First-principles data

O vacancy near the SiO₂/4H-SiC interface on the polar basal-plane faces, 3.1 Å into the amorphous SiO2 from interface 1, the Si face, (0001), of 4H-SiC against SiO2, total charge 0, reaction: Si-Si + H2O → Si-OH + H-Si / r2SCAN + harmonic transition-state theory (remark: one path at one site in one model; a route with other bond changes is lower; more than one step, with one saddle converged; only H's modes are counted; no tunnelling; not checked against measurements) / KIE (k_H/k_D) of the forward reaction at 125 °C 4.3 / KIE (k_H/k_D) of the forward reaction at 400 °C 2.6 / k_r,H/k_r,D at 125 °C 2.3 / k_r,H/k_r,D at 400 °C 1.8